Calculated properties

Al(CH3CH(CH2)CH3)3 adsorbed on Al/Co-terminated CoAl(110) precovered with 3.8 CO per nm², supercell area of 1.6 nm² by rev-vdW-DF2 (remark: an adsorbed state may be short-lived; it may split as it lands) -> shortest adsorbate-to-substrate Al–Co bond distance 2.59 Å, minimum Al-Al bond length between adsorbate and surface 2.80 Å, shortest adsorbate-to-substrate C–Co bond distance 2.35 Å, shortest adsorbate-to-substrate H–Co bond distance 1.73 Å, longest aluminum-carbon bond length in the adsorbate 2.08 Å, longest carbon-carbon bond length in the adsorbate 1.55 Å
AlH adsorbed on Co(0001) by rev-vdW-DF2 -> shortest adsorbate-to-substrate Al–Co bond distance 2.42 Å, Al-H bond length of the adsorbed species 1.59 Å